Calculated properties

With HSE06 hybrid DFT, we obtain for the (001) face of intermetallic TaNb2 in I4/mmm (t_film = 19.7 Å) a work function of 3.58 eV.
Calculations on Ge_Ti in hafnium zirconium titanium nitride HfZrTi2N4 in P4/mmm (substitution level 1/8) with DFT (PBEsol) yield a substitution energy of 5.13 eV.
With SOGGA, we obtain for intermetallic TaNb6In in Pm-3 a density of states within about 0.4 eV of the Fermi level of 0.989 states/eV per atom.
With DFT (PBEsol), we obtain for Bi_Se (next to 5 Ag and 1 Te) in Ag4TeSe5 in I4/m (substitution level 1/15) a density of states within about 0.4 eV of the Fermi level of 0.416 states/eV per atom.
With r2SCAN meta-GGA, we obtain for BaSrIrBiO6 in P1 a volume of 14.8 Å³/atom.
With r2SCAN meta-GGA, we obtain for neutral Al_Yb in ytterbium aluminum germanide YbAl2Ge2 in P-3m1 (30-atom simulation cell) (remark: doubtful) a density of states within about 0.4 eV of the Fermi level of 2.273 states/eV per atom.
With DFT-LDA, we obtain for Cl substituting for N in w-BN in P63mc (6.25% Cl) (remark: doubtful: the cells may differ in a second way, such as a distortion that only some of them made, so their differences needn't come from the stated change) a theoretical widest gap near the Fermi level of 2.666 eV and a theoretical gap between filled and empty levels of 2.666 eV. In the lab, undoped BN (phase not stated) shows a band gap of 6.4 eV (300 K, indirect).
With HISS+SOC, we obtain for a nanosheet of TlHCl2 in P21/m (thickness of 2 layers) a theoretical band gap of 4.22 eV.